crystal; case; functional; remark; result
the aqueous oxidation of the Si-As bond of SiH2(OH)-AsH2 (a cluster model of arsenic-doped silicon) by H2O2; 3 further explicit waters, etchant at 1 mol/L, multistep oxidation; ωB97M-V/C-PCM//B3LYP-D4; "this method missed its lab check; in ωB97M-V/SMD it lies below a neighboring minimum, so is no barrier from that side"; Gibbs energy of the first transition state relative to the separated reactants (Si-O forms and H transfer, 25 °C) 63.3 kJ/mol
aqueous-phase reaction of F⁻ with Ge(SiH3)F2-H (SiGe cluster model) that breaks the Ge-H bond; explicit solvation by 3 further H2O, 1 mol dm⁻³ etchant, by an associative mechanism; DLPNO-CCSD(T)/CBS//B3LYP-D4 plus ωB97M-V/SMD solvation; "this method missed its lab check; no saddle was found, so a constrained structure stands in for it; in ωB97M-V/SMD it lies below a neighboring minimum, so is no barrier from that side"; Gibbs energy of the first transition state relative to the separated reactants (Ge-F forms, 25 °C) 32.3 kJ/mol
aqueous Ge-O scission with HF as the etching species (Ge(OH)F2-OGe(OH)3 cluster for GeO2); explicit solvation by 3 further H2O, 1 mol dm⁻³ etchant, by an associative mechanism; PBE0-D3(BJ)/SMD//B3LYP-D4; "this method missed its lab check; in ωB97M-V/SMD it lies below a neighboring minimum, so is no barrier from that side"; "Gibbs energy of the first transition state relative to the separated reactants (Ge-F forms and H transfer, 25 °C) 17.3 kJ/mol; Gibbs energy of the third transition state relative to the separated reactants (H transfer, 25 °C) -5.5 kJ/mol; Gibbs energy of the fourth transition state relative to the separated reactants (H transfer, 25 °C) -1.3 kJ/mol"
the aqueous oxidation of the Ge-Sn bond of GeF3-SnH3 (a cluster model of GeSn) by H2O2; 3 further explicit waters, etchant at 1 mol/L, multistep oxidation; LC-ωPBE-D3(BJ)/SMD//B3LYP-D4; "this method missed its lab check; the vibrations don't confirm a saddle"; Gibbs energy of the first transition state relative to the separated reactants (Sn-O forms, 25 °C) 42.7 kJ/mol
Si–Ge hydrolysis (cluster: SiH(OH)2-GeH3, model for: SiGe, reagent and solvent: water); associative pathway in pure water, 3 extra explicit H2O; r2SCAN-D4/SMD//B3LYP-D4; "this method missed its lab check; in ωB97M-V/SMD it lies below a neighboring minimum, so is no barrier from that side"; "Gibbs energy of the first transition state relative to the separated reactants (Si-O forms, 25 °C) 50.5 kJ/mol; Gibbs energy of the third transition state relative to the separated reactants (H transfer, 25 °C) 49.4 kJ/mol; Gibbs energy of the fourth transition state relative to the separated reactants (H transfer, 25 °C) 28.6 kJ/mol"
aqueous cleavage of the Si-O bond of Si(OH)3-OSiH3 (a cluster model of SiO2) by water (helped by NH4⁺); explicit solvation by 3 further H2O, 1 mol dm⁻³ etchant, by an associative mechanism; PBE0-D3(BJ)/SMD//B3LYP-D4; "this method missed its lab check; in ωB97M-V/SMD it lies below a neighboring minimum, so is no barrier from that side"; "Gibbs energy of the first transition state relative to the separated reactants (Si-O forms and H transfer, 25 °C) 75.3 kJ/mol; Gibbs energy of the second transition state relative to the separated reactants (H transfer, 25 °C) 81.7 kJ/mol; Gibbs energy of the third transition state relative to the separated reactants (Si-O breaks, 25 °C) 81.4 kJ/mol"
wet-etch step in which aqueous HF2⁻ breaks the Ge-Sn bond of the GeSn cluster model GeH3-SnH3; 3 additional explicit water molecules, 1 M etchant, direct pathway without adduct formation; ωB97M-V/SMD//B3LYP-D4; "this method missed its lab check; no saddle was found, so a constrained structure stands in for it"; "Gibbs energy of the first transition state relative to the separated reactants (Ge-F forms and Ge-Sn breaks, 25 °C) 119.7 kJ/mol; Gibbs energy of the second transition state relative to the separated reactants (Ge-O forms, 25 °C) 119.2 kJ/mol"
the aqueous oxidation of the In-N bond of In(OH)2(H2O)-NH2 (a cluster model of InN) by Br2; 3 further explicit waters, etchant at 1 mol/L, multistep oxidation; r2SCAN-D4/SMD//B3LYP-D4; "this method missed its lab check; no saddle was found, so a constrained structure stands in for it; includes the metal's uptake of water; the metal may hold too few waters"; Gibbs energy of the first transition state relative to the separated reactants (N-Br forms, 25 °C) 63.7 kJ/mol
aqueous-phase Si–H bond breaking induced by HF2⁻ in the Si(GeH3)F2–H cluster representing SiGe; explicit solvation by 3 further H2O, 1 mol dm⁻³ etchant, by an associative mechanism; LC-ωPBE-D3(BJ)/SMD//B3LYP-D4; "this method missed its lab check; in ωB97M-V/SMD it lies below a neighboring minimum, so is no barrier from that side"; Gibbs energy of the first transition state relative to the separated reactants (Si-F forms, 25 °C) 24.1 kJ/mol
Si–Ge hydrolysis (cluster: SiH(GeH3)2-GeH3, model for: SiGe, reagent and solvent: water); associative pathway in pure water, 3 extra explicit H2O; r2SCAN-D4/SMD//B3LYP-D4; "this method missed its lab check; in ωB97M-V/SMD it lies below a neighboring minimum, so is no barrier from that side"; "Gibbs energy of the first transition state relative to the separated reactants (Si-O forms and 2 H transfers, 25 °C) 103.0 kJ/mol; Gibbs energy of the second transition state relative to the separated reactants (Si-Ge breaks, 25 °C) 115.6 kJ/mol"
aqueous oxidation of the Si-H bond of SiH-H on an edge of a ten-atom cage cut from silicon and capped with H, as on a (100) face (a cluster model of silicon) by H2O2; 3 additional explicit water molecules, 1 M etchant, stepwise oxidation; ωB97M-V/C-PCM//B3LYP-D4; "this method missed its lab check; in ωB97M-V/SMD it lies below a neighboring minimum, so is no barrier from that side"; Gibbs energy of the first transition state relative to the separated reactants (Si-O forms and 2 H transfers, 25 °C) 109.5 kJ/mol
Si–H bond-breaking reaction of SiGe with HF in aqueous media (cluster model: SiH2(GeH3)–H); explicit solvation by 3 further H2O, 1 mol dm⁻³ etchant, by an associative mechanism; ωB97M-V/SMD//B3LYP-D4; "this method missed its lab check; in ωB97M-V/SMD it lies below a neighboring minimum, so is no barrier from that side"; Gibbs energy of the first transition state relative to the separated reactants (Si-F forms and 2 H transfers, 25 °C) 72.4 kJ/mol
the aqueous cleavage of the Ga-N bond of Ga(OH)2(H2O)-NHGa(OH)2(H2O) (a cluster model of GaN) by H2SO4; 3 further explicit waters, etchant at 1 mol/L, its parts already together, a path on which the metal first binds the new group; ωB97M-V/SMD//B3LYP-D4; "this method missed its lab check; the vibrations don't confirm a saddle; includes the metal's uptake of water; the metal may hold too few waters; forms with a further bridge, which can be much lower, were left out"; Gibbs energy of the first transition state relative to the separated reactants (Ga-O forms and H transfer, 25 °C) -32.4 kJ/mol
aqueous-phase oxidation of GeH2(OH)-TeGeH3 (a model cluster for GeTe) with H2O2 at the Ge-Te bond; 3 additional explicit water molecules, 1 M etchant, stepwise oxidation; ωB97M-V/C-PCM//B3LYP-D4; "this method missed its lab check; probably too high, as this functional overestimates saddles with a long O-O bond"; Gibbs energy of the first transition state relative to the separated reactants (Te-O forms, O-O breaks and H transfer, 25 °C) 125.3 kJ/mol
aqueous cleavage of the Si-H bond of Si(SiH3)(CH3)(OH)-H (a cluster model of silicon with carbon) by HF; explicit solvation by 3 further H2O, 1 mol dm⁻³ etchant, by an associative mechanism; LC-ωPBE-D3(BJ)/SMD//B3LYP-D4; "this method missed its lab check; in ωB97M-V/SMD it lies below a neighboring minimum, so is no barrier from that side"; Gibbs energy of the first transition state relative to the separated reactants (Si-F forms and 2 H transfers, 25 °C) 67.7 kJ/mol
aqueous cleavage of the Si-Si bond of Si(OH)-Si at a corner of a ten-atom cage cut from silicon and capped with H, as on a (111) face (a cluster model of silicon) by HF; explicit solvation by 3 further H2O, 1 mol dm⁻³ etchant, by an associative mechanism; ωB97M-V/SMD//B3LYP-D4; "this method missed its lab check; in ωB97M-V/SMD it lies below a neighboring minimum, so is no barrier from that side"; Gibbs energy of the first transition state relative to the separated reactants (Si-F forms and 2 H transfers, 25 °C) 60.2 kJ/mol